Calculations on the (110) surface of MgSc2Pd3 (P4/mmm) (9.3 Å film) with r²SCAN yield a surface energy of 1.25 J/m².
Calculations on the (11-20) surface of LuLaO2 (R-3m) (10.1 Å film) with r2SCAN+D4 yield a surface energy of 1.62 J/m².
With PET-OMat-S (machine-learned potential), we obtain for the (110) surface of Cu4As (I4/m) (12.3 Å film) a surface energy of 1.38 J/m².
With HSE, we obtain for a (100)-oriented surface of Ti2HfO (Cmmm, no. 65) (film 9.2 angstroms in thickness) (remark: doubtful: it includes the strain energy of another functional's geometry) a surface energy of 2.02 J/m².
Calculations on the (010) surface of Y2S3 (Pnma) (7.7 Å film) with GGA-PBEsol yield a surface energy of 0.88 J/m².
With DFT-LDA, we obtain for the (11-20) surface of Ba2IrNiZn6 (R-3m) (13.2 Å film) (remark: doubtful: it includes the strain energy of another functional's geometry) a surface energy of 1.40 J/m².
Calculations on a (110)-oriented surface of AuRhZr (I4mm, no. 107) (film 12.1 angstroms in thickness) with HSE (remark: doubtful: it includes the strain energy of another functional's geometry) yield a surface energy of 1.45 J/m².
With HISS, we obtain for a (110)-oriented surface of Al2ZnNi3 (P4/mmm, no. 123) (film 4.1 angstroms in thickness) (remark: doubtful: it includes the strain energy of another functional's geometry) a surface energy of 1.83 J/m².
With r2SCAN+D4+SOC, we obtain for the (010) surface of CsZnInP2 (C2/m) (6.2 Å film) (remark: doubtful: it includes the strain energy of another functional's geometry) a surface energy of 0.60 J/m².
Calculations on a (110)-oriented surface of Zr5C2N3 (I4/mmm, no. 139) (film 9.2 angstroms in thickness) with HSE (remark: doubtful: it includes the strain energy of another functional's geometry) yield a surface energy of 1.51 J/m².
With HSE, we obtain for a (100)-oriented surface of ruthenium monoboride (Immm, no. 71) (film 4.3 angstroms in thickness) (remark: doubtful: it includes the strain energy of another functional's geometry) a surface energy of 2.81 J/m².
Calculations on a (110)-oriented surface of NiTa8 (I4/mmm, no. 139) (film 13.5 angstroms in thickness) with GGA-PBEsol yield a surface energy of 2.80 J/m².